First-principles data

formula & space group & functional & density [g/cm³] & energy above competing phases [meV/atom] & cohesive energy [eV/atom] & states at Fermi level [per eV per atom] \\
\hline
Ti3Si2 & P63mc & DFT (r2SCAN) & 4.35 & 27 & 5.46 & 0.57 \\